DFT results

formula  symmetry  case  theory  remark  result
rhombohedral AuCo2Sc4  #166  (0001) slab, 21.3 Å thick  MS-B86bl  doubtful: it includes the strain energy of another functional's geometry  γ_surf 1.1 J/m²
triclinic KHSe3  #2  (0 0 1) slab, 6.3 Å thick  hybrid DFT (HSE06)  -  calculated min. direct gap 2.410 eV
Y2RuNiGa4  Amm2  Ta substituting for Y (next to 10 Ga and 3 Ni), 1 in 8  DFT (r2SCAN)  -  lattice parameter a 6.722 Å; cell length b 4.112 Å; cell length c 10.01 Å; average distance from the impurity site to the 13 nearest atoms 2.972 Å; ΔV/V (per-atom volumes) -2.674 %
cubic AlRhRuSi  #216  (1 1 0) slab, 6.2 Å thick  r²SCAN+D3(BJ)  -  work function φ 4.8 eV